Computed values

amorphous In-Ga-Zn oxide (In:Ga:Zn = 1:2:1), Ga atom (bonded to 4 O; 3.20 Å from the defect) at an O vacancy (charge +2; the missing O was bonded to 1 In and 2 Ga; nearest metals Ga at 2.1 Å, In at 2.4 Å, Ga at 2.5 Å, Ga at 3.2 Å and Ga at 3.4 Å)
functional: r2SCAN
remark: not checked against measurements; a learned potential made the glass; without the cell's charged background, about 0.2 eV higher per unit of positive charge; with the core hole its sign may differ
initial-state Ga 1s binding-energy shift (relative to its element's mean in the defect-free film): -0.18 eV
initial-state Ga 1s binding-energy shift (relative to the same atom without the defect): 0.02 eV

hydroxylated m-HfO2(-111) slab with 2.3 singly coordinated and 2.3 bridge-bonded OH groups per nm² of surface, Cl atom (in Cl2Hf; bonded to Hf, and to Hf of the surface) of the adsorbed product of the step O-H* + O-HfCl3* → (O)2HfCl2* + HCl (earlier: HfCl4 binds at O-H and loses Cl as HCl), coverage = 0.76/nm2
functional: r2SCAN on r2SCAN+rVV10 geometries
remark: the product may have lower forms
Bader charge of Cl (ground state): -0.66 e
Bader charge of Cl (with the core hole, counting its charge): 0.07 e
adsorbate's gain of Bader electrons with the core hole (which overstates the charge transfer): 0.22

layer of adsorbed cyclopentadienyl (Cp) on the Si-terminated (111) surface of NiSi2, surface cell area 1.54 nm²
functional: rev-vdW-DF2
remark: at best metastable in rev-vdW-DF2; a forced packing, past saturation
work function (6.5 per nm²): 3.48 eV
mean Bader charge per adsorbate (6.5 per nm²): -0.63 e

aqueous reaction HF + H16OSi10 (SMILES O[SiH]1[SiH]2[SiH2][SiH]3[SiH2][SiH]([SiH2]2)[SiH2][SiH]1[SiH2]3) → H15FOSi10 (SMILES O[Si]1(F)[SiH]2[SiH2][SiH]3[SiH2][SiH]([SiH2]2)[SiH2][SiH]1[SiH2]3) + H2, 1 molar in pure water, molecules treated as undissociated, explicit solvent omitted
functional: ωB97M-V/SMD//B3LYP-D4
remark: checked against only a few measurements; the continuum hydrates HF too weakly
Gibbs energy of reaction at 25 °C: -106.8 kJ/mol
electronic energy of reaction: -104.2 kJ/mol